Computed values

formula & space group & system & method & remark & result \\
\hline
B2 LuAu & Pm-3m & (110) surface, 20.0 Å film & DFT-r2SCAN & - & N(E) within ~0.2 eV of E$_F$ 0.544 states/eV per atom \\
PtAu & R-3m & (10-10) surface, 4.1 Å film & DFT-r2SCAN & - & N(E) within ~0.2 eV of E$_F$ 0.895 states/eV per atom \\
Li$_2$LuIn (110) & #225 & film 9.6 angstroms in thickness & DFT-PBE & - & N(E) within ~0.2 eV of E$_F$ 0.645 states/eV per atom \\
TiVO$_4$ (100) & #65 & film 13.0 angstroms in thickness & PW91 & - & N(E) within ~0.2 eV of E$_F$ 0.259 states/eV per atom; spin polarization near the Fermi level 99.88 %; highest spin moment of any atom 0.972 Bohr magnetons \\
bcc Fe (111) & #229 & film 7.3 angstroms in thickness & PW91 & - & N(E) within ~0.2 eV of E$_F$ 0.940 states/eV per atom; spin polarization near the Fermi level -42.95 %; highest spin moment of any atom 3.063 Bohr magnetons \\
WPt$_3$ & #139 & - & DFT (LDA) & - & N(E) within ~0.2 eV of E$_F$ 0.721 states/eV per atom; Fermi velocity averaged over the Fermi surface 4.090 10⁵ m/s \\
ReSSe & #160 & - & LDA+SOC & - & N(E) within ~0.2 eV of E$_F$ 0.689 states/eV per atom; Fermi velocity averaged over the Fermi surface 3.401 10⁵ m/s \\
NiAl & - & (110)-cut slab, ≈8 Å thick, Al → Cu substitution at the outermost Al sites & DFT-PBE & - & N(E) within ~0.2 eV of E$_F$ 0.521 states/eV per atom \\
CrSb$_2$ (010) & #58 & film 10.3 angstroms in thickness & DFT-r2SCAN & not the ground state & N(E) within ~0.2 eV of E$_F$ 0.434 states/eV per atom; spin polarization near the Fermi level 38.38 %; highest spin moment of any atom 3.516 Bohr magnetons \\
HfCu & #221 & - & DFT-PBEsol & - & N(E) within ~0.2 eV of E$_F$ 1.431 states/eV per atom; Fermi velocity averaged over the Fermi surface 2.642 10⁵ m/s \\
HfVN$_2$ (11$\bar{2}$0) & #187 & film 5.9 angstroms in thickness & DFT-r2SCAN & - & N(E) within ~0.2 eV of E$_F$ 0.609 states/eV per atom \\
millerite (NiS) & - & (11$\bar{2}$0) slab, film 4.7 angstroms in thickness & DFT-PBEsol & - & N(E) within ~0.2 eV of E$_F$ 0.726 states/eV per atom \\
D019 MoCo$_3$ (0001) & - & film 8.2 angstroms in thickness & DFT-r2SCAN & doubtful & N(E) within ~0.2 eV of E$_F$ 0.957 states/eV per atom; spin polarization near the Fermi level -24.21 %; highest spin moment of any atom 1.215 Bohr magnetons \\
anti-rutile Ti$_2$N & - & - & DFT-PBE & - & N(E) within ~0.2 eV of E$_F$ 0.473 states/eV per atom \\
LiCa2Mg & Fm-3m & (110) surface, 5.6 Å film & DFT-PBE & - & N(E) within ~0.2 eV of E$_F$ 1.161 states/eV per atom \\
CoNi$_2$Si$_6$ & #71 & - & DFT-PBE & - & N(E) within ~0.2 eV of E$_F$ 0.166 states/eV per atom \\
CuZn & R-3m & (11-20) surface, 5.3 Å film & DFT-r2SCAN & - & N(E) within ~0.2 eV of E$_F$ 0.311 states/eV per atom \\
MgO & - & (001) film, about 8 Å thick, with Cu for the outermost Mg & PBE+D3 & - & N(E) within ~0.2 eV of E$_F$ 0.453 states/eV per atom \\
ordered Hf$_{0.5}$Ti$_{0.5}$Si (100) & #31 & film 5.5 angstroms in thickness & DFT-PBE & - & N(E) within ~0.2 eV of E$_F$ 0.491 states/eV per atom \\
TiNbN$_2$ (001) & #141 & film 8.6 angstroms in thickness & optB88-vdW & - & N(E) within ~0.2 eV of E$_F$ 0.482 states/eV per atom \\
NbMo5 & Cmmm & (010) surface, 8.9 Å film & DFT-PBE & - & N(E) within ~0.2 eV of E$_F$ 0.862 states/eV per atom \\
Au & - & (111)-cut slab, ≈12 Å thick, Au → Ni substitution at the outermost Au sites & DFT-PBE & - & N(E) within ~0.2 eV of E$_F$ 1.435 states/eV per atom; spin polarization near the Fermi level -76.18 %; highest spin moment of any atom 0.699 Bohr magnetons \\
PbGeSi$_6$C$_6$Sn$_2$ & #6 & ultrathin sheet, 1-layer slab & DFT-PBEsol & - & N(E) within ~0.2 eV of E$_F$ 0.165 states/eV per atom \\
V$_2$CO$_2$ & #119 & ultrathin sheet, 1-layer slab & PBE+D3(BJ) & - & N(E) within ~0.2 eV of E$_F$ 0.763 states/eV per atom; spin polarization near the Fermi level 47.89 %; highest spin moment of any atom 0.431 Bohr magnetons \\